Simulation summary

Within transition-state theory on optB88-vdW//r2SCAN+rVV10, MoO2Cl2 adsorbed on a full inhibitor layer of butanethiol (bound by BuSH + OH* → C4H9S* + H2O; 2.7 per nm²) on amorphous TiO2 with 4.1 OH per nm² (1.46 nm² cell, gas at 10 Pa) (remark: not checked against measurements; one patch of a glass that a learned potential made; with estimated vibrations) is found to have a log10 of the equilibrium fractional coverage by the intact molecule, ignoring reactions (400 °C) of -4.0. An O atom (bonded to 1 In and 2 Zn; to 1 In and 3 Zn without the defect; 3.35 Å from the defect) at an O vacancy (charge +2; the missing O was bonded to 1 Ga and 3 Zn; nearest metals Zn at 2.1 Å, Ga at 2.3 Å, Zn at 2.5 Å, Zn at 2.6 Å and Zn at 3.1 Å) in amorphous In-Ga-Zn oxide (In:Ga:Zn = 1:3:6) was studied in HSE06 on r2SCAN geometries (remark: such values missed their lab check; a learned potential made the glass; includes a lasting rearrangement of the glass), where its quadrupole coupling C_Q of ¹⁷O equals 4.37 MHz. Within r2SCAN+rVV10, the reaction O-H* + Mo(C6H6)2 → O-Mo(C6H6)(C6H6·H)* on β-Si3N4(0001) with 6.0 OH and 6.0 NH per nm² (1.50 nm² cell) (remark: the slab has a lower form) is found to have a Bader charge of the reacting O atom at the transition state of -1.57 e, a Bader charge of the reacting H atom at the transition state of 0.12 e, a Bader charge of the reacting Mo atom at the transition state of 1.24 e and a Bader charge of the reacting C atom at the transition state of -0.06 e. Be-Sn co-doped wurtzite GaN with 25% Be and 25% Sn on the cation sites (stress-free, one quasi-random Ga24Be12Sn12N48 cell) was studied in r2SCAN+rVV10, where its volume per cation site equals 22.43 Å³, its c/a ratio equals 1.617 and its mean internal parameter u equals 0.3781. Within r2SCAN-D4//ωB97X-D3(BJ), gaseous MoFCl⁻ (sextet, anion of: chlorofluoromolybdenum) is found to have an electronic energy of the quartet relative to the sextet of 0.87 eV. Nickel impurity atoms dissolved in hexagonal Ti5Si3 (pentatitanium trisilicide) (P6_3/mcm) (rich limits set by the pure elements or spontaneous vacancies, ignoring other compounds) was studied in PBEsol on r2SCAN geometries (remark: the same calculation in r2SCAN missed its lab check; a lower electronic state may exist; this route is in doubt), where its equilibrium activation energy of diffusion by Ti vacancies, from its most stable site (Ti-rich) equals 6.73 eV and its equilibrium activation energy of diffusion by Ti vacancies, from its most stable site (Si-rich) equals 4.07 eV. Within PBE0-D3(BJ)//ωB97X-D3(BJ), the gas-phase dissociation W(NtBu)2 → W(NtBu) + NtBu (remark: not checked against measurements) is found to have a bond dissociation energy at 0 K of 5.32 eV. Within r2SCAN+rVV10, the reaction O-H* + Hf(OiPr)4 → O-Hf(OiPr)3* + iPrOH (Hf(OiPr)4 = tetraisopropoxohafnium) on wurtzite CoO(0001) with 5.7 bridging OH per nm² (a model of cobalt's native oxide) (1.40 nm² cell) is found to have a length of the new Hf-O bond in the product of 1.95 Å.